Simulation summary

Si–O bond scission of Si(OH)<sub>2</sub>–O by HF together with HCl in water, cyclic Si(OH)<sub>2</sub>O(SiH<sub>2</sub>O) (cluster model for strained SiO<sub>2</sub>), 3 further explicit waters, etchant at 1 mol/L, its parts already together, associative path
functional: B3LYP-D4/C-PCM
remark: this method missed its lab check
Gibbs energy rise at 25 °C (between the two points that set ωB97M-V's barrier): 22.7 kJ/mol

reaction CH<sub>3</sub>CH<sub>2</sub>I* → CH<sub>3</sub>CHI* + H* on Ru(0001) precovered with 1.3 hfac per nm², 1.59 nm² cell, hfac: hexafluoroacetylacetonate
functional: r²SCAN+rVV10//rev-vdW-DF2
remark: the same calculation in rev-vdW-DF2 missed its lab check on clean surfaces' barriers; only an estimate, as no saddle converged; the clean surface's cell may differ in width; the clean surface's value is doubtful; further bonds break past the saddle
energy of the transition state less that on the clean surface, both relative to the gas: 0.26 eV

slab model of the antipolar orthorhombic Pbca ZrO<sub>2</sub> (100) surface (free-standing, 6 cation layers), indexed on a 10.1 × 5.3 × 5.1 Å cell, with 1 NH3 taken up on each face per 27 Å² cell
functional: HSE06 on r²SCAN+rVV10 geometries
remark: not checked against measurements; the bare film is only metastable; sensitive to the arrangement of H
change in ionisation energy from the bare film (from the bulk band edge, mean of both faces): -2.03 eV

cleavage reaction N<sub>2</sub>H<sub>4</sub>(a) → 2 NH<sub>2</sub>(a) on the NH-covered Mo(321) facet (12.6 NH per square nanometre), 1.11 nm² cell
functional: r²SCAN+rVV10//rev-vdW-DF2
remark: the same calculation in rev-vdW-DF2 missed its lab check on clean surfaces' barriers; the barrier may be too high, as the path starts above the reactants' lowest state
activation barrier from the adsorbed reactant: 0.59 eV
reverse activation barrier from the separately adsorbed products: 4.90 eV
energy of the transition state less that on the clean surface, both relative to the gas: 1.20 eV

amorphous In-Ga-O with In:Ga = 3:1, O atom (bonded to 2 In and 1 Ga at 1.82 to 2.08 Å), defect-free, quenched sample 7
functional: HSE06 on r²SCAN geometries
remark: such values missed their lab check; a learned potential made the glass
quadrupole coupling C_Q of ¹⁷O: 5.92 MHz

amorphous indium gallium zinc oxide with an atomic ratio of In:Ga:Zn = 3:1:1, Zn atom (bonded to 4 O; 2.54 Å from the defect) at interstitial H (charge -1; as a hydroxyl; nearest metals Zn at 2.5 Å, Ga at 2.7 Å, In at 2.7 Å, Zn at 2.7 Å and In at 2.9 Å)
functional: r2SCAN
remark: not checked against measurements; a learned potential made the glass; it may ionize in a larger cell; metals trap two of the electrons, and in HSE06 such forms are almost never as stable as charge +1; without the cell's charged background, about 0.2 eV higher per unit of positive charge; with the core hole its sign may differ
initial-state Zn 1s binding-energy shift (relative to its element's mean in the defect-free film): 0.18 eV
initial-state Zn 1s binding-energy shift (relative to the same atom without the defect): 0.68 eV

(111) surface of germanium with every outermost atom terminated by a single hydrogen atom, etch step (*Ge)GeF3 + HF(g) + H2O(g) → *GeH + GeF4(g) + H2O(g) (HF breaking the last Ge-Ge back bond, with H2O as the proton's relay; once the site has reacted with 2 HF), 1.25 nm² cell
functional: r²SCAN+rVV10
remark: may include the relief of strain in an etched pit; other bonds change too; the product probably lies well above its usual form
change in the cell's outward dipole (after the step, with any gaseous product gone, from the surface before the step): 0.56 e Å

α-quartz SiO2 (P3221), Al on Si's site next to interstitial F, in its lowest form at each charge
functional: HSE06
remark: the supercell may bias an open shell's anisotropy; not checked against measurements
lowest principal value of the elastic dipole (positive if it expands the crystal) (charge -1, Fermi level at the valence band top): 5.1 eV
middle principal value of the elastic dipole (positive if it expands the crystal) (charge -1, Fermi level at the valence band top): 8.5 eV
highest principal value of the elastic dipole (positive if it expands the crystal) (charge -1, Fermi level at the valence band top): 11.3 eV

baddeleyite-type HfO<sub>2</sub>, titanium replacing hafnium complexed with nitrogen at an interstitial site (Ti<sub>Hf</sub>–N<sub>i</sub>), net spin 1 μB at charge -2 and 0 μB at charge -3, in a metastable form at charge -2
functional: DD-r²SCAN
remark: one charge is never the lowest (negative U); the same atoms are lower as another defect; such values missed their lab check
emission width at 0 K (electron capture at charge -2): 0.49 eV

the aqueous cleavage of the Si-N bond of SiF3-N(SiH3)2 (a cluster model of silicon nitride) by F⁻, 1 further explicit water, etchant at 1 mol/L, associative path
functional: B3LYP-D4/C-PCM
remark: this method missed its lab check; with so few waters the barrier may be far off; ωB97M-V's Si-N barriers are far below those from measured etch rates
Gibbs energy rise at 25 °C (between the two points that set ωB97M-V's barrier): 78.0 kJ/mol

wurtzite CdSe (P63mc), Ba on Cd's site
functional: DD-RSH-CAM
remark: a further charge may be stable
only stable charge: 0.00 e

Si-doped 2H-WSe<sub>2</sub> (P63/mmc) with 2.08% of Se sites substituted (6.7×10²⁰ cm⁻³), bulk layered crystal, periodic array of neutral dopants, at the undoped r2SCAN+rVV10 lattice, no spin-orbit coupling
functional: LAK on r²SCAN+rVV10 geometries
remark: not checked against measurements
shift on doping of the lowest level into which the valence band edge splits: -0.074 eV
spectral weight of the lowest level into which the valence band edge splits: 86 %
shift on doping of the second-lowest level into which the valence band edge splits: 0.813 eV
spectral weight of the second-lowest level into which the valence band edge splits: 12 %

amorphous In-Ga-O with In:Ga = 1:5, H atom (neighbours Ga at 1.58 Å (which has 4 O); nearest O at 2.56 and 2.73 Å) at an O vacancy holding two H (charge +2; as one H on metal and a hydroxyl; the missing O was bonded to 3 Ga; nearest metals Ga at 1.9 Å, Ga at 2.2 Å, Ga at 2.3 Å, In at 3.5 Å and Ga at 3.7 Å)
functional: HSE06 on r²SCAN geometries
remark: such values missed their lab check, which had only other elements; a learned potential made the glass
quadrupole coupling C_Q of ²H: 0.083 MHz
field-gradient asymmetry η: 0.07

zeta-Nb<sub>2</sub>O<sub>5</sub>, vanadium replacing niobium
functional: r2SCAN
remark: this charge state isn't settled
distance from the V atom to its nearest neighbour, O (charge +4): 1.63 Å
displacement of the V atom from the lattice site (charge +4): 0.40 Å
distance from the V atom to its nearest neighbour, O (charge +2): 1.66 Å
displacement of the V atom from the lattice site (charge +2): 0.16 Å

normal As-As bond close to the interface between Al<sub>2</sub>O<sub>3</sub> and the As-terminated GaAs(001) surface, 1.5 Å into the GaAs from interface 2, the lower As-terminated (001) face of GaAs against Al2O3, at a site bonded to 1 Al + 1 As + 2 Ga, Fermi level at the VBM of GaAs
functional: HSE06
remark: one site in one model; a lower state of another sort isn't counted; not checked against measurements
formation energy from the neutral site as built (charge 0): 0.00 eV

outdiffusion of boron at the NbSi<sub>2</sub>(10-12) surface with Si termination, 1.0 B atoms/nm², from its most stable site 2.15 to 4.3 Å deep to that up to 2.15 Å deep
functional: rev-vdW-DF2 + harmonic transition-state theory
remark: not checked against measurements; the saddle leads to a state with a displaced host atom
log10 of the rate constant in s⁻¹ (200 °C): -1.2
log10 of the rate constant in s⁻¹ (300 °C): 1.4
log10 of the rate constant in s⁻¹ (400 °C): 3.1

threefold-coordinated Si with two C and one O neighbours near the SiO<sub>2</sub>/3C-SiC(001) interface, 0.8 Å into the 3C-SiC from interface 1, total charge 0, reaction: Si• + H2O → Si-OH + H
functional: HISS + transition-state theory with a kT/h prefactor
remark: one path at one site in one model; the bonds that change differ from those named; a higher saddle may be missing; the products have a lower arrangement; not checked against measurements
log10 of the zero-point-corrected reverse rate per second (at 125 °C): 1.2
log10 of the zero-point-corrected reverse rate per second (at 400 °C): 6.2

the aqueous cleavage of the Si-N bond of Si(NHSiH3)(NH2)2-NH2 (a cluster model of silicon nitride) by H2PO4⁻, 3 further explicit waters, etchant at 1 mol/L, associative path
functional: r²SCAN-D4/SMD//B3LYP-D4
remark: this method missed its lab check; ωB97M-V's Si-N barriers are far below those from measured etch rates
Gibbs energy barrier at 25 °C (largest rise from the reactants or any minimum reached first): 25.1 kJ/mol
log10 of the Eyring rate per bond in s⁻¹ (25 °C, 1 mol/L of etchant): 8.4

GaN, cobalt replacing gallium (Co<sub>Ga</sub>), charge +1, spin 5/2, about C3v symmetry, nucleus: Ga with 4 N at 1.94 to 1.96 Å, 5.2 Å from the atom with the most spin
functional: HSE06
remark: the isotropic part lacks core polarization
isotropic ⁶⁹Ga hyperfine coupling a: -1.60 MHz
axial ⁶⁹Ga hyperfine coupling b (A∥ = a + 2b): 0.01 MHz

[WO(H<sub>3</sub>SiO<sub>4</sub>)(OH)<sub>2</sub>(H<sub>2</sub>O)<sub>2</sub>] dissolved in water, distorted octahedral, doublet, ligand bound by 1 O, protonated at O ×3; ligand, in any protonation state: silicate
functional: B3LYP-D4/C-PCM with no outer waters
highest harmonic wavenumber: 3809 cm-1

SiO2 on Si0.5Ge0.5(001) strained to Si, Si dangling bond (backed by two Si and one Ge, a centre of the Pb family) near the interface, 0.9 Å into the Si0.5Ge0.5 from interface 1, total charge 0, reaction: Si• + H2O → Si-OH + H
functional: r²SCAN + transition-state theory with a kT/h prefactor
remark: one path at one site in one model; the bonds that change differ from those named; the released atom ends up bonded, not free; may include a change elsewhere in the stack; not checked against measurements
log10 of the zero-point-corrected reverse rate per second (at 125 °C): -0.4
log10 of the zero-point-corrected reverse rate per second (at 400 °C): 5.3

zircon-type HfO<sub>4</sub>Si, selenium replacing oxygen (Se<sub>O</sub>)
functional: HSE06
remark: the host's gap may be too narrow
transition level above valence band (+4/+2): 1.90 eV
transition level below conduction band (+4/+2): 5.34 eV
transition level above valence band (0/-2): 5.89 eV
transition level below conduction band (0/-2): 1.35 eV

α-Ga<sub>2</sub>O<sub>3</sub>:Si (R-3c) with 1.56% of Ga replaced by Si (6.5 × 10^20 cm^-3), periodic array of neutral dopants, at the undoped r2SCAN lattice, no spin-orbit coupling
functional: r2SCAN
remark: the same calculation in HSE06 missed its lab check
calculated change in the band gap on doping (between the host-like band edges): -0.030 eV

monolayer of PtSe<sub>2</sub> atop a polar In<sub>2</sub>Te<sub>3</sub> monolayer isostructural with α-In<sub>2</sub>Se<sub>3</sub>, 2×2 on √3×√3 cells, rotated by 30°, the polar layer strained to fit, the polar layer's dipole away from PtSe2, which lies on its sixfold side
functional: optB86b-vdW
remark: not checked against measurements
valence band maximum relative to the vacuum above: -5.639 eV
conduction band minimum relative to the vacuum above: -5.061 eV